DFT results

Li5AsH2 (#140) | a learned potential, on a structure that the potential relaxed and DFT didn't | V_MLIP (MLIP-relaxed geometry, not DFT-relaxed) 12.82 Å^3/atom | E_f (MLIP energy and geometry, not DFT-relaxed) -0.544 eV/atom | MLIP energy above competing phases (MLIP-relaxed structure, no DFT relaxation) 109 meV per atom